r²SCAN run on Ba2ZnF6 (space group P-3m1) finished: formation energy = -3.67 eV per atom
r²SCAN run on ZnNiRhSc (space group F4̄3m) finished: formation energy = -0.62 eV per atom
LDA run on Zn₄SSeTe₂ (space group R3m) (remark: doubtful: it includes the strain energy of another functional's geometry) finished: formation energy = -0.53 eV per atom
LDA run on TiSe3 (space group P21/m) finished: formation energy = -0.88 eV per atom
r²SCAN run on AgCu₃Sc₄ (space group Im3̄m) (remark: doubtful: it includes the strain energy of another functional's geometry) finished: formation energy = -0.26 eV per atom
r2SCAN+rVV10 run on Mo₂HfSe₂Te₄ (space group P6̄m2) finished: formation energy = -0.64 eV per atom
HSE06 run on Au₅W (space group R32) (remark: doubtful: it includes the strain energy of another functional's geometry) finished: formation energy = 0.47 eV per atom
WC run on GaAlB2N4 (space group Cm) (remark: doubtful: it includes the strain energy of another functional's geometry) finished: formation energy = -0.79 eV per atom
PBEsol run on Ge₇C₃ (space group Imm2) finished: formation energy = 0.54 eV per atom
MS-PBEl run on cubic perovskite cesium magnesium trichloride finished: formation energy = -1.94 eV per atom
PBEsol run on Rb₂TeO₂F₄ (space group I4/m) finished: formation energy = -2.09 eV per atom
PBEsol+D3(BJ) run on Cd₄PbSeTe₄ (space group R3m) (remark: doubtful: it includes the strain energy of another functional's geometry) finished: formation energy = -0.22 eV per atom
r²SCAN run on In₃Zn₃PtPd₂Zr₃ (space group Imm2) finished: formation energy = -0.56 eV per atom
RPA@r2SCAN run on MgZn2Sb2 (space group P-3m1) finished: formation energy = -0.23 eV per atom
AM05+SOC run on SnAlLa (space group P6̄m2) finished: formation energy = -0.60 eV per atom
r2SCAN-L run on CuLaP₂ (space group I4̄m2) finished: formation energy = -0.95 eV per atom
RPA@r2SCAN run on SnGe3 (space group P-4m2) finished: formation energy = 0.05 eV per atom
PET-OMAD-S (machine-learned potential) run on SnGe5Si2 (space group Cmm2) finished: formation energy = 0.05 eV per atom
HSE06 run on BeZnSi2SbP3 (space group P1) finished: formation energy = -0.26 eV per atom
SCAN+rVV10 run on GaAu₆Sr₄Si (space group Fmm2) finished: formation energy = -0.84 eV per atom
HSE06 run on Al₈CdMgSr₂ (space group Immm) finished: formation energy = -0.11 eV per atom
PBEsol run on Ga₂Cd₂CaN₄ (space group Cm) finished: formation energy = -0.20 eV per atom
MACE-MPA-0 (machine-learned potential) run on ScAuS2 (space group R3m) finished: formation energy = -1.11 eV per atom
HSE06+D3(BJ) run on Ga₅InTe₃Se₃ (space group Cm) finished: formation energy = -0.50 eV per atom